{"formula": "KTlCl2 (potassium thallium chloride)", "sg": "Fd-3m, No. 227", "xc": "r2SCAN+rVV10", "formation energy [eV per atom]": -1.73}